First-principles data

- amorphous InGaZnO_x (In/Ga/Zn molar ratio 2/1/1), O atom (bonded to 3 In and 1 Zn; 3.37 Å from the defect) at an O vacancy (charge 0; the missing O was bonded to 1 In, 1 Ga and 2 Zn; nearest metals In at 1.5 Å, Ga at 1.8 Å, Zn at 1.8 Å, Zn at 2.8 Å and Ga at 3.7 Å): r2SCAN (remark: not checked against measurements; a learned potential made the glass; with the core hole its sign may differ) O 1s BE shift (initial state only) vs. mean O BE of the defect-free film 0.26 eV, ΔEB(O 1s, initial state) with respect to the same site in the defect-free cell -0.01 eV
- InGaZnO4 in a low-density amorphous state at 5.53 g/cm³, O atom (bonded to 1 In, 1 Ga and 1 Zn; 3.62 Å from the defect) at an O vacancy holding one H (charge -1; as H on metal; the missing O was bonded to 1 In, 1 Ga and 2 Zn; nearest metals Zn at 1.9 Å, Ga at 1.9 Å, In at 2.3 Å, Zn at 2.4 Å and Ga at 3.5 Å): r2SCAN (remark: not checked against measurements; a learned potential made the glass; it may ionize in a larger cell; metals trap two of the electrons, and in HSE06 such forms are almost never as stable as charge +1; without the cell's charged background, about 0.2 eV higher per unit of positive charge; with the core hole its sign may differ) O 1s BE shift (initial state only) vs. mean O BE of the defect-free film -0.29 eV, ΔEB(O 1s, initial state) with respect to the same site in the defect-free cell -0.08 eV
- amorphous InGaZnO_x (In/Ga/Zn molar ratio 1/4/1), O atom (neighbours Ga at 1.85 Å (which has 4 O), Ga at 1.87 Å (4 O), Zn at 1.97 Å (5 O); 2.51 Å from the defect) at interstitial H (charge -1; as H on metal; nearest metals Ga at 1.6 Å, Zn at 2.5 Å, Ga at 2.7 Å, In at 2.9 Å and In at 3.3 Å): r2SCAN (remark: not checked against measurements; a learned potential made the glass; usually not the lowest form at this charge; without the cell's charged background, about 0.2 eV higher per unit of positive charge; with the core hole its sign may differ) O 1s BE shift (initial state only) vs. mean O BE of the defect-free film 0.24 eV, ΔEB(O 1s, initial state) with respect to the same site in the defect-free cell -1.08 eV
- amorphous In-Ga-Zn oxide (In:Ga:Zn = 4:2:3), O atom (bonded to 2 In and 1 Zn; 3.29 Å from the defect) at an O vacancy (charge +2; the missing O was bonded to 1 In, 1 Ga and 1 Zn; nearest metals Zn at 2.2 Å, In at 2.2 Å, Ga at 2.3 Å, Zn at 3.3 Å and In at 3.4 Å): r2SCAN (remark: not checked against measurements; a learned potential made the glass; without the cell's charged background, about 0.2 eV higher per unit of positive charge; with the core hole its sign may differ) O 1s BE shift (initial state only) vs. mean O BE of the defect-free film -0.23 eV, ΔEB(O 1s, initial state) with respect to the same site in the defect-free cell 0.12 eV
- amorphous InGaZnO_x (In/Ga/Zn molar ratio 4/1/1), O atom (bonded to 3 In and 1 Zn; 3.91 Å from the defect) at an O vacancy holding one H (charge -1; as H on metal; the missing O was bonded to 2 In and 1 Ga; nearest metals In at 1.7 Å, In at 1.8 Å, In at 2.1 Å, In at 3.0 Å and In at 3.6 Å): r2SCAN (remark: not checked against measurements; a learned potential made the glass; it may ionize in a larger cell; metals trap two of the electrons, and in HSE06 such forms are almost never as stable as charge +1; without the cell's charged background, about 0.2 eV higher per unit of positive charge; with the core hole its sign may differ) O 1s BE shift (initial state only) vs. mean O BE of the defect-free film 0.03 eV, ΔEB(O 1s, initial state) with respect to the same site in the defect-free cell 0.04 eV
- amorphous In-Ga-Zn oxide (In:Ga:Zn = 5:1:6), O atom (bonded to 1 Ga and 2 Zn; 3.28 Å from the defect) at an O vacancy (charge 0; the missing O was bonded to 3 In and 1 Zn; nearest metals In at 1.5 Å, Zn at 1.8 Å, In at 2.3 Å, In at 2.9 Å and Zn at 3.3 Å): r2SCAN (remark: not checked against measurements; a learned potential made the glass; with the core hole its sign may differ) O 1s BE shift (initial state only) vs. mean O BE of the defect-free film 0.38 eV, ΔEB(O 1s, initial state) with respect to the same site in the defect-free cell 0.07 eV
- amorphous In-Zn-O with In:Zn = 1:3, O atom (neighbours Zn at 2.05 Å (which has 4 O), Zn at 2.05 Å (4 O), Zn at 2.13 Å (3 O), In at 2.16 Å (5 O); 1.91 Å from the defect) at an O vacancy (charge 0; the missing O was bonded to 1 In and 3 Zn; nearest metals Zn at 1.4 Å, Zn at 1.8 Å, In at 2.0 Å, Zn at 2.5 Å and Zn at 3.1 Å): r2SCAN (remark: not checked against measurements; a learned potential made the glass; the structure isn't a minimum in HSE06; with the core hole its sign may differ) O 1s BE shift (initial state only) vs. mean O BE of the defect-free film 0.20 eV, ΔEB(O 1s, initial state) with respect to the same site in the defect-free cell 0.27 eV
- Ga2O3 in the amorphous phase, O atom (bonded to 3 Ga; 3.22 Å from the defect) at an O vacancy holding one H (charge -1; as H on metal; the missing O was bonded to 3 Ga; nearest metals Ga at 1.3 Å, Ga at 1.8 Å, Ga at 2.5 Å, Ga at 3.0 Å and Ga at 3.1 Å): r2SCAN (remark: not checked against measurements; a learned potential made the glass; metals trap two of the electrons, and in HSE06 such forms are almost never as stable as charge +1; without the cell's charged background, about 0.2 eV higher per unit of positive charge; with the core hole its sign may differ) O 1s BE shift (initial state only) vs. mean O BE of the defect-free film 0.34 eV, ΔEB(O 1s, initial state) with respect to the same site in the defect-free cell -0.38 eV
- amorphous In-Ga-Zn oxide (In:Ga:Zn = 3:1:2), O atom (bonded to 2 Ga and 2 Zn; 3.14 Å from the defect) at an O vacancy holding two H (charge +2; as one H on metal and a hydroxyl; the missing O was bonded to 2 In and 1 Ga; nearest metals In at 2.1 Å, In at 2.4 Å, Ga at 2.4 Å, Ga at 3.2 Å and Zn at 3.5 Å): r2SCAN (remark: not checked against measurements; a learned potential made the glass; without the cell's charged background, about 0.2 eV higher per unit of positive charge; with the core hole its sign may differ) O 1s BE shift (initial state only) vs. mean O BE of the defect-free film 0.35 eV, ΔEB(O 1s, initial state) with respect to the same site in the defect-free cell -0.06 eV
- amorphous InGaZnO_x (In/Ga/Zn molar ratio 1/1/2), O atom (bonded to 1 In and 3 Zn; 3.90 Å from the defect) at an O vacancy holding two H (charge +2; as one H on metal and a hydroxyl; the missing O was bonded to 1 In, 1 Ga and 2 Zn; nearest metals In at 2.0 Å, Zn at 2.2 Å, Zn at 2.4 Å, Ga at 2.6 Å and Zn at 3.5 Å): r2SCAN (remark: not checked against measurements; a learned potential made the glass; includes a lasting rearrangement of the glass; without the cell's charged background, about 0.2 eV higher per unit of positive charge; with the core hole its sign may differ) O 1s BE shift (initial state only) vs. mean O BE of the defect-free film 0.17 eV, ΔEB(O 1s, initial state) with respect to the same site in the defect-free cell 0.02 eV
- amorphous In-Ga-Zn oxide (In:Ga:Zn = 1:3:6), O atom (bonded to 1 In, 1 Ga and 1 Zn; 3.00 Å from the defect) at interstitial H (charge -1; as a hydroxyl; nearest metals Ga at 2.4 Å, Zn at 2.6 Å, In at 2.7 Å, In at 2.7 Å and Zn at 3.0 Å): r2SCAN (remark: not checked against measurements; a learned potential made the glass; metals trap two of the electrons, and in HSE06 such forms are almost never as stable as charge +1; without the cell's charged background, about 0.2 eV higher per unit of positive charge; with the core hole its sign may differ) O 1s BE shift (initial state only) vs. mean O BE of the defect-free film -0.54 eV, ΔEB(O 1s, initial state) with respect to the same site in the defect-free cell 0.13 eV
- amorphous InGaZnO_x (In/Ga/Zn molar ratio 1/1/4), O atom (bonded to 1 Ga and 3 Zn; 2.59 Å from the defect) at interstitial H (charge +1; as a hydroxyl; nearest metals Zn at 2.3 Å, Zn at 2.4 Å, Zn at 2.4 Å, Zn at 2.6 Å and Zn at 2.7 Å): r2SCAN (remark: not checked against measurements; a learned potential made the glass; includes a lasting rearrangement of the glass; without the cell's charged background, about 0.2 eV higher per unit of positive charge; with the core hole its sign may differ) O 1s BE shift (initial state only) vs. mean O BE of the defect-free film -0.11 eV, ΔEB(O 1s, initial state) with respect to the same site in the defect-free cell -0.18 eV
- amorphous In-Ga-Zn oxide (In:Ga:Zn = 1:2:1), O atom (bonded to 1 In, 1 Ga and 2 Zn; 3.95 Å from the defect) at an O vacancy holding one H (charge -1; as H on metal; the missing O was bonded to 1 In, 1 Ga and 1 Zn; nearest metals Ga at 1.7 Å, In at 2.1 Å, Zn at 2.5 Å, Ga at 2.9 Å and Ga at 3.1 Å): r2SCAN (remark: not checked against measurements; a learned potential made the glass; it may ionize in a larger cell; metals trap two of the electrons, and in HSE06 such forms are almost never as stable as charge +1; without the cell's charged background, about 0.2 eV higher per unit of positive charge; with the core hole its sign may differ) O 1s BE shift (initial state only) vs. mean O BE of the defect-free film -0.49 eV, ΔEB(O 1s, initial state) with respect to the same site in the defect-free cell 0.00 eV
- amorphous In-Ga-O with In:Ga = 1:1, O atom (bonded to 3 Ga; 2.58 Å from the defect) at an O vacancy (charge 0; the missing O was bonded to 1 In and 2 Ga; nearest metals Ga at 1.6 Å, In at 1.6 Å, Ga at 2.7 Å, Ga at 3.0 Å and In at 3.2 Å): r2SCAN (remark: not checked against measurements; a learned potential made the glass; with the core hole its sign may differ) O 1s BE shift (initial state only) vs. mean O BE of the defect-free film -0.04 eV, ΔEB(O 1s, initial state) with respect to the same site in the defect-free cell 0.20 eV